Calculations on Ge₅Si (Imm2) (+1.5% (001) biaxial strain) with GFN1-xTB (tight binding) yield a lowest optical phonon at the zone centre (negative if imaginary) of 68.02 cm⁻¹.
Calculations on PtPdSe4 (P21/c) (+1% uniaxial strain along [001]) with rev-vdW-DF2 yield a lattice constant a of 7.753 Å, a lattice constant b of 5.782 Å, a lattice constant c of 5.977 Å, a density of 7.655 g/cm³, a mean distance to the nearest neighbour of 2.455 Å and a shortest distance from Pt to its first shell of neighbours of 2.468 Å.